Simulation summary

1. reconstructed NH2-bearing α-cristobalite SiO2(101) with F in place of 2.5 NH2 per nm², 1.63 nm² slab cell: r2SCAN+rVV10 (remark: the surface is metastable, as it has a lower form) broken backbonds per supercell 0
2. a bilayer of SnSSe (S-Sn-Se from the bottom) on SnS2 in AbC BaC stacking, sites lettered from the bottom, anions in capitals, strained to a common lattice: optB86b-vdW (remark: not checked against measurements; sensitive to the choice of valence shells) relative stacking energy (AbC AcB set to zero) -4.48 meV per unit cell, vertical separation between the closest atomic planes of neighboring layers 2.905 Å
3. w-aluminum nitride, Si–Ca defect pair (SiAl–CaAl), C1-symmetric defect with net charge +1: HSE06 at r2SCAN's lattice average Si–N bond length over 2 bonds to the defect Si 1.744 Å
4. BP:Sn (F-43m, [Sn] = 1.3×10²¹ cm⁻³, 3.12% of the B sublattice), neutral dopants in a periodic supercell, undoped r2SCAN lattice parameters, without SOC: DFT (r2SCAN) (remark: not checked against measurements) Ω_cell × rms electron–dopant matrix element Mkk′ for k and k′ 0.69 Å⁻¹ apart at 0.04 eV from the band edge 4 eV Å³
5. ZnTe (F-43m) with In on 1.56% of the Zn sites (2.8×10²⁰ cm⁻³), periodic array of neutral dopants, at the undoped r2SCAN+rVV10 lattice, no spin-orbit coupling: LAK on r2SCAN geometries (remark: not checked against measurements) magnetic moment per dopant atom 0.99 μ_B, on-site magnetic moment of indium 0.23 μ_B, magnetic moment on the atoms neighboring In 0.42 μ_B
6. hydroxylated monoclinic HfO2(-111), with 2.3 terminal OH, 2.3 bridging OH and 2.3 H2O per nm², reaction O-H* + SiCl4 → O-SiCl3* + HCl (first ligand exchange), A_cell = 1.31 nm²: rev-vdW-DF2//r2SCAN+rVV10 (remark: not checked against measurements) net energy change from isolated reactants to isolated products at the most favorable site examined -0.69 eV
7. amorphous Ga-Zn oxide (Ga:Zn = 1:1), Zn atom (bonded to 4 O; 2.59 Å from the defect) at an O vacancy holding two H (charge +2; as one H on metal and a hydroxyl; the missing O was bonded to 2 Ga and 1 Zn; nearest metals Zn at 1.7 Å, Ga at 1.8 Å, Ga at 3.0 Å, Ga at 3.1 Å and Ga at 3.6 Å): DFT (r2SCAN) (remark: such values missed their lab check; a learned potential made the glass; includes a lasting rearrangement of the glass) zinc-67 quadrupolar coupling C_Q -14.1 MHz, asymmetry ηQ of the quadrupole coupling tensor 0.82
8. β-Si3N4(0001) terminated with 6.0 NH2 and 6.0 NH groups per nm², reaction N-H* + Ta(NtBu)(NEt2)3 → N-Ta(NHtBu)(NEt2)3* (addition across a double bond), A_cell = 1.50 nm²: HSE06-D3(BJ)//r2SCAN+rVV10 with a ωB97M-V cluster correction (remark: not checked against measurements) reactant adsorption energy (negative if bound) -1.06 eV, reaction energy ΔE (separated reactants → product) 0.29 eV
9. amorphous Al2O3 on β-Ga2O3(-201), O atom (bonded to 2 Al at 1.76 Å and 1 Ga at 2.27 Å; 2.1 Å from the defect's centre; 0.9 Å into the amorphous Al2O3 from the interface) at an O vacancy (charge +2; 1.0 Å into the amorphous Al2O3 from the interface) in a stack: r2SCAN ΔSCF on HSE06 geometries (remark: atoms' shifts narrowly missed their lab check; one small model of the interface; the glass has partly ordered; includes this model's interface dipole) core-level O 1s binding-energy shift relative to the mean line inside the β-Ga2O3 without the defect 0.62 eV
10. single Cs adatom on free-standing monolayer h-BN with an H-terminated six-atom ring vacancy (6 rim atoms, one H each), adatom at its binding site: r2SCAN+rVV10 minimum Cs–H distance 3.39 Å
11. organosilicate glass (SiCOH) with CH2 as a quarter of its bridges (modelled as Si32C16O48H32), reaction Si-O + CH3OH → Si-OCH3 + H-O of one molecule with one Si-O bond, at one 1.63 Å bond picked for a low transition state, with the attacked Si bonded to 4 O, and the leaving O to 2 Si at an angle of 134° to the bond: r2SCAN+rVV10 (remark: the glass is a bond-switching model) ZPE correction to the energy of the reactant complex (relative to the isolated molecule and pristine glass) 0.05 eV, zero-point vibrational energy (ZPVE) correction to the saddle-point energy relative to the free molecule and the gas-free glass -0.03 eV, ZPE correction to ΔE_rxn (relative to the separated gas molecule and glass) 0.05 eV
12. clean (100) surface of TiN, C atom (bonded to F, and to N and 2 Ti of the surface) of intact adsorbed CF, adsorbed at an areal density of 0.86/nm²: r2SCAN+rVV10 (remark: at best metastable, as a reacted form is lower) d_C-F 1.43 Å, bond length between adsorbate C and surface N 1.38 Å, bond length between adsorbate C and surface Ti 2.18 Å, height above the topmost non-hydrogen atom of the adsorbate-free surface 1.2 Å